r2SCAN run on ReKO3 (space group Cmmm) finished: bulk modulus = 125 GPa
r2SCAN run on Zn2Ge3O8 (space group Cmc21) finished: bulk modulus = 186 GPa